Computed values

DD-PBE0 on HSE06 geometries gives a defect pair of a nitrogen substitutional on oxygen and the magnesium vacancy in MgO (charge -2, spin 1/2, about C4v symmetry, nucleus: Mg with 5 O at 2.07 to 2.11 Å and 1 N at 2.10 Å, 2.1 Å from the atom with the most spin) (remark: the isotropic part lacks core polarization) a ²⁵Mg isotropic hyperfine coupling constant of -17.9 MHz and an anisotropic ²⁵Mg hyperfine coupling constant b (A∥ = a + 2b) of -2.84 MHz.